Task: estimate the RPBE//rev-vdW-DF2 result for the I-transfer step from adsorbed CH₃I to the Mo(321) surface, CH₃I* → CH₃* + I* (remark: not checked against measurements).
Answer: reaction energy relative to isolated adsorbed species, without coadsorbate interactions -2.23 eV

Task: estimate the ωB97M-V//r2SCAN+rVV10 result for the reaction butanal → butanal* (bound by its C and its O) on a-MoO₃ surface (4.1 OH nm⁻²) representing the native oxide of molybdenum (surface cell area 1.46 nm²) (remark: not checked against measurements; one patch of a glass that a learned potential made).
Answer: energy change of reaction from isolated reactants to adsorbed products -0.69 eV

Q: What does r2SCAN+rVV10//rev-vdW-DF2 give for the reaction Co(iPr-dad)2* → Co(CH3CH(CH3)NCHCHNC(CH3)CH3)(iPr-dad)* + H* on Al/Co-terminated CoAl(110) (iPr-dad: 1,4-diisopropyl-1,4-diazabutadiene) (remark: this method puts whole depositions too far uphill; the energy of spin polarization is rev-vdW-DF2's; the program warned about an electronic state; the slab's lower magnetic state isn't used)?
A: The reaction energy relative to isolated adsorbed species, without coadsorbate interactions is -2.30 eV.

Task: estimate the r2SCAN+rVV10//rev-vdW-DF2 result for the reaction Ti(CH3CH(CH3)OH)(CH3CH(CH3)O)3(NH2)* → Ti(CH3CH(CH3)O)3(NH2)* + CH3CH(CH3)OH* on N/Ti-terminated TiN(100) (remark: this method puts whole depositions too far uphill).
Answer: reaction energy relative to isolated adsorbed species, without coadsorbate interactions -0.28 eV